Calculated properties

Formula, System, Functional, Remark, Result
cyclo[CH(O)CHCHCHCHCH]* → C₆H₆* + O* on Ir(100), -, r2SCAN+rVV10//rev-vdW-DF2, not checked against measurements, energy of reaction with all species adsorbed separately -1.18 eV
step from cyclo[CH(O)CHCHCH₂CHCH]* and O* (initial state) to cyclo[CH(O)CHCHCHCHCH]* and OH* (final state) on the Rh(100) facet, -, optB88-vdW//rev-vdW-DF2, not checked against measurements, energy of reaction with all species adsorbed separately -0.40 eV
the reaction SiI3N(C(CH3)(NCH3))(CH3)* → SiI2N(C(CH3)(NCH3))(CH3)* + I* on Co/Si-terminated CoSi2(110), -, optB88-vdW//rev-vdW-DF2, "not checked against measurements; a lower, chelated state may have been missed", energy of reaction with all species adsorbed separately -2.17 eV
reaction Hf(MeCp)(NH2)* → Hf(MeCp)* + NH2* on Hf/N-terminated HfN(100), -, optB88-vdW//rev-vdW-DF2, this method puts whole depositions too far uphill, energy of reaction with all species adsorbed separately 1.15 eV
splitting of surface-bound SiH₃CH₃ into surface-bound SiH₂CH₃ and H on the Co/Si-terminated (100) face of CoSi already carrying 3.4 CH₂CHCH₂ adsorbates per square nanometer, in-plane cell area 1.17 nm², rev-vdW-DF2, "not checked against measurements; the layer rearranges into a higher form than its reference, and a lower one may exist", energy of reaction with all species adsorbed separately -0.02 eV
CH₃CHNH* → CH₃CNH* + H* on Pt(111), -, RPBE//rev-vdW-DF2, not checked against measurements, energy of reaction with all species adsorbed separately -0.50 eV
"hydroxylated monoclinic ZrO₂(1̄11), with 2.3 terminal OH, 2.3 bridging OH and 2.3 H₂O per nm²", "reaction O-H* + AlCl3 → O-AlCl2* + HCl (first ligand exchange), in-plane supercell area of 1.33 nm²", r2SCAN+rVV10, not checked against measurements; other bonds change too, energy of the separated products relative to the separated reactants -2.10 eV; reaction energy from isolated reactants to adsorbed products (before desorption) -2.77 eV; energy required to desorb the gaseous product 0.67 eV
amorphous GeSe, "reaction Ge-Se + H2O → Ge-OH + H-Se of one molecule with one Ge-Se bond, at one 2.4 Å bond picked for a low product, with the attacked Ge bonded to 4 Se, and the leaving Se to 2 Ge at an angle of 94° to the bond", r2SCAN on r2SCAN+rVV10 geometries, the same calculation in r2SCAN+rVV10 missed its lab check on reaction energies; a learned potential made the glass, E(product) − E(empty glass) − E(free molecule) 0.09 eV
"loss of one H atom from adsorbed CH₂C(C)CH₂ to the Al/Ru-terminated RuAl(110) surface, leaving CH₂C(C)CH* and H*", -, RPBE//rev-vdW-DF2, not checked against measurements, energy of reaction with all species adsorbed separately 0.02 eV
α-cristobalite SiO₂(101) terminated by 4.9 non-geminal single silanol groups per nm², "reaction O-AlMeCl* + OH → O-AlCl(OH)* + Me (ligand's substitution by a radical; following O-H* + AlMe2Cl → O-AlMeCl* + CH4; the grafted Al is bonded to one O and one OH of the surface), A = 1.63 nm² per surface cell", HSE06-D3(BJ)//r2SCAN+rVV10, not checked against measurements, "overall reaction energy, from separated reactants to separated products -1.81 eV; overall reaction energy at the best site found, separated reactants to separated products -2.01 eV; reaction energy from separated reactants to adsorbed products, before desorption -1.95 eV; ΔE_des of the gaseous product 0.14 eV"
"loss of one Cl atom from adsorbed TiCl₂ to the Si/Ti-terminated Ti₅Si₃(0001) surface, leaving TiCl* and Cl*", -, optB88-vdW//rev-vdW-DF2, this method puts whole depositions too far uphill; the program warned about an electronic state, energy of reaction with all species adsorbed separately -0.47 eV
α-AlF3(01-12) with one added AlF3 unit, "ligand transfer F* + Al(CH3)3 → CH3* + AlF(CH3)2, which hands CH3 to the added Al atom (originally bonded to 5 F; already with 2 CH3 in place of as many F), 1.92 nm² cell", r2SCAN+rVV10, not checked against measurements; other bonds change too, "reaction energy from the separated reactants to the adsorbed products, before desorption -1.14 eV"
"surface step CH₂NC* → CH₂* + CN* on silicon/titanium-terminated C54-TiSi₂(131), cell axes a < b < c", -, r2SCAN+rVV10//rev-vdW-DF2, not checked against measurements, energy of reaction with all species adsorbed separately -0.95 eV
reaction Al(CH3CH(CH2)CH3)(iPr-amd)* → Al(iPr-amd)* + CH3CH(CH2)CH3* on Al/Cu-terminated η2-CuAl(001) (axes b < c < a), "iPr-amd: N,N'-diisopropylacetamidinate", rev-vdW-DF2, this method puts whole depositions too far uphill, energy of reaction with all species adsorbed separately 0.45 eV
dissociation of adsorbed SiH₄ into SiH₃* and H* on Si-terminated NiSi₂(111) bearing 5.2 CH₂CHCH₂ per nm², in-plane cell area 1.15 nm², RPBE//rev-vdW-DF2, not checked against measurements; the surface itself rearranges; the layer has a lower arrangement that the search missed; the search may have missed a lower arrangement of the layer, energy of reaction with all species adsorbed separately 0.09 eV
ZrSiO₄ in the amorphous state, "reaction Si-O + NH3 → Si-NH2 + H-O of one molecule with one Si-O bond, one scissile bond of 1.68 Å chosen for a low-energy product, 4 O around the attacked Si, 1 Si and 2 Zr around the leaving O at 101° and 129° to the scissile bond", r2SCAN+rVV10, this method missed its lab check on reaction energies; a learned potential made the glass; other bonds change too; the search is unsure in glasses with a metal, E(product) − E(empty glass) − E(free molecule) -1.07 eV
surface reaction SiH_ad → H_ad + Si_ad on Ru(0001) in the presence of 11.8 preadsorbed F per nm², in-plane cell area 1.02 nm², rev-vdW-DF2, not checked against measurements; an adsorbed state may be short-lived, energy of reaction with all species adsorbed separately 0.10 eV
bare InP(110), "etch step (*P)2(*PH)InBr → the surface without it + InBr(g) (InBr leaving; once the site has reacted with 1 HBr), 1.47 nm² cell", HSE06-D3(BJ)//r2SCAN+rVV10, not checked against measurements, reaction energy with the separated products as the final state 3.28 eV
reaction Al(N(CH3)2)2(Cp)* → Al(N(CH3)2)2* + (Cp)* on Al-terminated D023-ZrAl3(110), -, rev-vdW-DF2, this method puts whole depositions too far uphill, energy of reaction with all species adsorbed separately -0.18 eV
AlH(CH₃)₂* → Al(CH₃)₂* + H* on Cl-precovered Al/Co-terminated CoAl(110) (6.6 Cl/nm²), in-plane cell area 0.91 nm², rev-vdW-DF2, this method puts whole depositions too far uphill, energy of reaction with all species adsorbed separately -0.27 eV
the reaction CH3N(CH3)CH2CHN(CH3)CH3* → CH3N(CH3)CH2CH* + N(CH3)2* on Ni/Si-terminated NiSi(010) (axes b < a < c), -, RPBE//rev-vdW-DF2, not checked against measurements, energy of reaction with all species adsorbed separately -1.04 eV
dissociation of adsorbed SiH₂Cl₂ into SiH₂Cl* and Cl* on Si-terminated Mo₃Si(110) bearing 3.0 CO per nm², in-plane cell area 1.35 nm², optB88-vdW//rev-vdW-DF2, not checked against measurements; an adsorbed state may be short-lived; it may split as it lands, energy of reaction with all species adsorbed separately -0.10 eV
"B/P co-doped amorphous silica (3 B and 2 P per 14 Si, Si₂₈B₆P₄O₇₅ supercell)", "reaction B-O + CH3OH → B-OCH3 + H-O of one molecule with one B-O bond, mean value for 3 representative bonds", r2SCAN on r2SCAN+rVV10 geometries, the same calculation in r2SCAN+rVV10 missed its lab check on reaction energies; the glass is a bond-switching model; at some sites the attacked bond doesn't fully break; at some sites the energy may include a settling of the glass, E(product) − E(empty glass) − E(free molecule) 0.33 eV
CH₃N(CH)CH₂CN(CH)CH₃* → CH₃N(C)CH₂CN(CH)CH₃* + H* on Co(0001), -, RPBE//rev-vdW-DF2, not checked against measurements, energy of reaction with all species adsorbed separately -0.54 eV
*CH₃C(CH₃)NCCH₃ → *CH₃C(CH₃)N + *CH₃C on the Al-terminated (101̄1) facet of Ni₂Al₃, -, rev-vdW-DF2, not checked against measurements, energy of reaction with all species adsorbed separately -1.46 eV
"CuCl* → Cu* + Cl* on θ-CuAl₂(001) terminated by Al, C₂H₅-precovered at 6.2 per nm²", in-plane cell area 1.46 nm², r2SCAN+rVV10//rev-vdW-DF2, this method puts whole depositions too far uphill; the surface itself rearranges; the layer rearranges into a lower form than its reference; an adsorbed atom has sunk below the surface; the layer has a lower arrangement that the search missed, energy of reaction with all species adsorbed separately -0.94 eV
SiBr₂N(CH₃)₂* dissociation into N(CH₃)₂* + SiBr₂* on ScSi(010) with a mixed Sc/Si termination (c < a < b), -, r2SCAN+rVV10//rev-vdW-DF2, not checked against measurements, energy of reaction with all species adsorbed separately -0.58 eV
CaMgSi₂O₆ in the amorphous state, "reaction Mg-O + NH3 → Mg-NH2 + H-O of one molecule with one Mg-O bond, at one 2.19 Å bond picked as typical, with the attacked Mg bonded to 6 O, and the leaving O to 1 Si, 2 Mg and 1 Ca at angles of 93°, 113° and 138° to the bond", r2SCAN on r2SCAN+rVV10 geometries, the same calculation in r2SCAN+rVV10 missed its lab check on reaction energies; a learned potential made the glass; other bonds change too; the search is unsure in glasses with a metal, E(product) − E(empty glass) − E(free molecule) 1.78 eV
F-terminated Si(100)-(2×1) (one F per dimer atom), "etch step (*Si)SiF3 + Br2(g) → *SiBr + SiBrF3(g) (Br2 breaking the last Si-Si back bond; once the site has reacted with 2 F2), simulation cell of 1.18 nm²", HSE06-D3(BJ)//r2SCAN+rVV10, not checked against measurements; may include the relief of strain in an etched pit, energy of the separated products relative to the separated reactants -2.28 eV
"bare Si0.5Ge0.5(100), with buckled dimers (p(2×2))", "etch step (*Ge)(*GeF)(*Si)SiF → the surface without it + SiF2(g) (SiF2 leaving, with its neighbour's F; once the site has reacted with 1 F2), 1.22 nm² cell", HSE06-D3(BJ)//r2SCAN+rVV10, r2SCAN+rVV10 missed its lab check on desorption; for the first to leave a perfect terrace; one random arrangement of the alloy, reaction energy E_rxn with the separated products as the final state 3.39 eV; E_des of the gaseous product 0.70 eV
reaction AlH2(Me-amd)* → AlH2* + Me-amd* on Al-terminated NiAl(100), "Me-amd: N,N'-dimethylacetamidinate", r2SCAN+rVV10//rev-vdW-DF2, this method puts whole depositions too far uphill, energy of reaction with all species adsorbed separately 0.27 eV
MgSiO₃ in the amorphous state, "reaction Mg-O + HCl → Mg-Cl + H-O of one molecule with one Mg-O bond, one Mg–O bond (1.91 Å, chosen for a low saddle-point energy), Mg under attack 5-fold coordinated by O, leaving O shared by 1 Si and 2 Mg at 88° and 170° to the bond", r2SCAN+rVV10, this method missed its lab check on reaction energies; a learned potential made the glass; other bonds change too; the search is unsure in glasses with a metal; the molecule falls apart with no barrier; the attacked bond doesn't fully break, E(product) − E(empty glass) − E(free molecule) -1.35 eV